Simulation summary

Ti$_3$VRu$_2$Si$_4$ in Amm2
functional: r2SCAN
remark: doubtful: the cell and its end members may not have kept one structure
energy relative to the composition-weighted average of Ti$_2$RuSi$_2$ and V$_2$RuSi$_2$ in their P4/mbm forms: -8.991 meV per atom